Calculated properties

aqueous [Sc(H3SiO4)2(H2O)4]⁺, octahedral, singlet, ligand bound by 2 O, protonated at O ×6; ligand, in any protonation state: silicate
functional: B3LYP-D4/C-PCM with no outer waters
shortest Sc–O bond distance to the ligand: 1.967 Å
longest Sc–O(ligand) bond length: 1.974 Å
shortest Sc–O(aqua) bond length: 2.192 Å
maximum Sc–O(water) bond length: 2.247 Å